* CdZn3Te4 (space group Cm), (010) surface, 8.7 Å film: PBEsol calculated E<sub>gap</sub> 1.72 eV
* TaRh2 (space group Cmcm), (001) surface, 9.7 Å film: PBEsol calculated E<sub>gap</sub> 0.00 eV
* Y<sub>3</sub>PdAg<sub>2</sub> (space group P4/mmm), (110) face, t<sub>film</sub> = 5.0 Å: HSE06 calculated E<sub>gap</sub> 0.00 eV
* ordered In<sub>0.2</sub>Al<sub>0.8</sub>As<sub>0.4</sub>Sb<sub>0.6</sub> (space group Cm): CAM-B3LYP calculated E<sub>gap</sub> 4.35 eV
* NiIr<sub>2</sub>Si<sub>2</sub> (space group C2/m): HSE06 calculated E<sub>gap</sub> 0.00 eV
* ordered Na<sub>0.5</sub>Li<sub>0.5</sub>BeAs (space group P-3m1), (11-20) face, t<sub>film</sub> = 3.8 Å: TASK calculated E<sub>gap</sub> 2.87 eV
* NbMoCo<sub>4</sub> (space group P-3m1), (10-10) face, t<sub>film</sub> = 8.1 Å: HSEsol calculated E<sub>gap</sub> 0.00 eV
* LaYSeS (space group R3m), (11-20) face, t<sub>film</sub> = 16.1 Å: mBEEF calculated E<sub>gap</sub> 0.00 eV
* Zr<sub>3</sub>SnO<sub>8</sub> (space group P-43m): QSGW calculated E<sub>gap</sub> 6.72 eV
* MgY<sub>4</sub>In<sub>3</sub>, (100) film, around 10 Å thick, {110} surface in the parent cubic setting: HSE06 calculated E<sub>gap</sub> 0.00 eV
* CsNa2Bi (space group Fm-3m), (110) surface, 11.5 Å film: PBEsol calculated E<sub>gap</sub> 0.16 eV
* Co<sub>2</sub>Pt, (001) film, thickness ≈ 11 Å, Rh substituted for the outermost Co: PBEsol calculated E<sub>gap</sub> 0.00 eV
* Mg3Zr3Sc (space group Cmcm): SOGGA11 calculated E<sub>gap</sub> 0.00 eV
* Ga<sub>3</sub>N<sub>2</sub>P (space group C2): HSE06 calculated E<sub>gap</sub> 1.96 eV
* Al<sub>4</sub>P<sub>2</sub>BiAs (space group I-4): MS-PBEl calculated E<sub>gap</sub> 1.22 eV
* 1T-ZrSe2 (space group P-3m1): LAK calculated E<sub>gap</sub> 0.72 eV; vs lab value: band gap = 1.1 eV (1T)
* KTlCl<sub>2</sub> (space group R3m): BLYP calculated E<sub>gap</sub> 3.90 eV
* ordered Cd<sub>0.5</sub>Zn<sub>0.5</sub>S (space group Pmc2<sub>1</sub>), (110) face, t<sub>film</sub> = 10.2 Å: HSE06 calculated E<sub>gap</sub> 2.81 eV
* LaTiSb<sub>2</sub> (space group P4/nmm), (101) face, t<sub>film</sub> = 11.9 Å: HSE06 calculated E<sub>gap</sub> 0.00 eV
* Sr2Ni3 (space group P-3m1), (10-10) surface, 3.5 Å film: PBEsol calculated E<sub>gap</sub> 0.00 eV
* MnCoPd<sub>2</sub>Ni<sub>8</sub> (space group P-1): HSEsol calculated E<sub>gap</sub> 0.00 eV
* Mg<sub>4</sub>Sn<sub>3</sub> (space group Immm), (100) face, t<sub>film</sub> = 4.9 Å: HSEsol calculated E<sub>gap</sub> 0.00 eV
* ordered In<sub>0.2</sub>Ga<sub>0.8</sub>P (space group R3m): PBEsol calculated E<sub>gap</sub> 1.10 eV
* BaLaNO (space group Pca21): MS1 calculated E<sub>gap</sub> 1.49 eV
* FrPbBi (space group Imm2), (100) face, t<sub>film</sub> = 10.3 Å: r2SCAN calculated E<sub>gap</sub> 0.69 eV
* RbAu2PSe4 (space group I222), (010) surface, 12.0 Å film: HISS calculated E<sub>gap</sub> 2.97 eV
* ordered Cd<sub>0.6</sub>Hg<sub>0.4</sub>S<sub>0.4</sub>Te<sub>0.6</sub> (space group Cm), (010) face, t<sub>film</sub> = 6.6 Å: HSE06 calculated E<sub>gap</sub> 2.03 eV
* CrIr<sub>2</sub>Zn (space group P4/mmm): HSE06 calculated E<sub>gap</sub> 0.00 eV
* TaAu5 (space group C2/m), (100) surface, 11.9 Å film: HSE06 calculated E<sub>gap</sub> 0.00 eV
* ScPdP (space group P-62m), (10-10) face, t<sub>film</sub> = 11.3 Å: HSE06 calculated E<sub>gap</sub> 0.00 eV
* Zn4SSe3 (space group P3m1), (11-20) surface, 9.8 Å film: HISS calculated E<sub>gap</sub> 3.53 eV
* MgRuGa (space group I4mm), (110) face, t<sub>film</sub> = 6.7 Å: HSEsol+SOC calculated E<sub>gap</sub> 0.00 eV